{"formula": "monoclinic La2TiN3", "sg": "C2/c, no. 15", "xc": "HSE06 hybrid DFT", "calculated VBM–CBM gap [eV]": 0.0}
{"formula": "monoclinic AgI2Br", "sg": "P21/c, no. 14", "xc": "r2SCAN+rVV10", "calculated VBM–CBM gap [eV]": 1.1}
{"formula": "triclinic Ca11Si9As16", "sg": "P1, no. 1", "xc": "HSE06 hybrid DFT", "calculated VBM–CBM gap [eV]": 1.2}
{"formula": "Ag2ZrSeS2", "sg": "C2/m", "xc": "r2SCAN meta-GGA", "calculated VBM–CBM gap [eV]": 1.2}
{"formula": "tetragonal AgRuO4", "sg": "I-4, no. 82", "xc": "HSE06 hybrid DFT", "calculated VBM–CBM gap [eV]": 0.1}
{"formula": "rhombohedral Ag2ZrBr6", "sg": "R-3, no. 148", "xc": "HSE06 hybrid DFT", "calculated VBM–CBM gap [eV]": 2.9}
{"formula": "triclinic SbP4O12", "sg": "P-1, no. 2", "xc": "r2SCAN meta-GGA", "calculated VBM–CBM gap [eV]": 2.7}
{"formula": "orthorhombic Fr2ZnGe", "sg": "Cmcm, no. 63", "xc": "HSE06 hybrid DFT", "calculated VBM–CBM gap [eV]": 0.4}
{"formula": "Sr2ZrGeO6", "sg": "Fm-3m", "xc": "HSE06 hybrid DFT", "calculated VBM–CBM gap [eV]": 5.9}
{"formula": "monoclinic PdNpI6", "sg": "C2/m, no. 12", "xc": "r2SCAN+rVV10", "calculated VBM–CBM gap [eV]": 0.9}
{"formula": "rhombohedral K3PO3S", "sg": "R3c, no. 161", "xc": "HSE06 hybrid DFT", "calculated VBM–CBM gap [eV]": 5.1}
{"formula": "Ni2IrCu", "sg": "Cmmm", "xc": "r2SCAN meta-GGA", "calculated VBM–CBM gap [eV]": 0.0}
{"formula": "trigonal CaGeSeO6", "sg": "P312, no. 149", "xc": "HSE06 hybrid DFT", "calculated VBM–CBM gap [eV]": 4.9}
{"formula": "monoclinic C16H12Cl4N2", "sg": "P21/c, no. 14", "xc": "HSE06 hybrid DFT", "calculated VBM–CBM gap [eV]": 3.0}
{"formula": "C12H12N2O4", "sg": "P-1", "xc": "HSE06 hybrid DFT", "calculated VBM–CBM gap [eV]": 4.2}
{"formula": "Ba4IrAg", "sg": "C2/c", "xc": "r2SCAN meta-GGA", "calculated VBM–CBM gap [eV]": 0.0}
{"formula": "monoclinic Ba2WO3F4", "sg": "Cc, no. 9", "xc": "GW (G₀W₀@r2SCAN)", "calculated VBM–CBM gap [eV]": 6.3}
{"formula": "monoclinic RbH2PO3S", "sg": "Cm, no. 8", "xc": "r2SCAN meta-GGA", "calculated VBM–CBM gap [eV]": 5.2}
{"formula": "rhombohedral Y3MgSc3S8", "sg": "R-3m, no. 166", "xc": "r2SCAN meta-GGA", "calculated VBM–CBM gap [eV]": 0.0}
{"formula": "triclinic Mg7FeSi4O16", "sg": "P-1, no. 2", "xc": "r2SCAN+U", "calculated VBM–CBM gap [eV]": 3.4}
{"formula": "trigonal Pm6ZnSi2S14", "sg": "P3, no. 143", "xc": "HSE06 hybrid DFT", "remark": "4f levels left out", "calculated VBM–CBM gap [eV]": 2.8}
{"formula": "orthorhombic Ag2MnSbSe4", "sg": "Pmn21, no. 31", "xc": "HSE06 hybrid DFT", "calculated VBM–CBM gap [eV]": 0.0}
{"formula": "rhombohedral MgPTe3", "sg": "R-3, no. 148", "xc": "HSE06 hybrid DFT", "calculated VBM–CBM gap [eV]": 1.8}
{"formula": "cubic Cs2CuSbBr6", "sg": "Fm-3m, no. 225", "xc": "HSE06 hybrid DFT", "calculated VBM–CBM gap [eV]": 1.1}
{"formula": "Mg14ZnMnO16", "sg": "Pmmm", "xc": "r2SCAN+U", "calculated VBM–CBM gap [eV]": 3.0}
{"formula": "RbAm2Cl8", "sg": "C2/m", "xc": "HSE06 hybrid DFT", "calculated VBM–CBM gap [eV]": 0.0}
{"formula": "tetragonal LaCoNiGe2", "sg": "I-4m2, no. 119", "xc": "HSE06 hybrid DFT", "calculated VBM–CBM gap [eV]": 0.0}
{"formula": "Tl3AgAu2Cl9", "sg": "P-3m1", "xc": "r2SCAN+rVV10", "calculated VBM–CBM gap [eV]": 0.0}
{"formula": "cuspidine-type Sr4Si2O7F2", "xc": "HSE06 hybrid DFT", "calculated VBM–CBM gap [eV]": 6.1}
{"formula": "rhombohedral ErNi3Al9", "sg": "R32, no. 155", "xc": "r2SCAN meta-GGA", "remark": "4f levels left out", "calculated VBM–CBM gap [eV]": 0.0}
{"formula": "YNiZn2", "sg": "Cmcm", "xc": "r2SCAN meta-GGA", "calculated VBM–CBM gap [eV]": 0.0}
{"formula": "tetragonal La2Pt4InSb3", "sg": "P-4m2, no. 115", "xc": "HSE06 hybrid DFT", "calculated VBM–CBM gap [eV]": 0.0}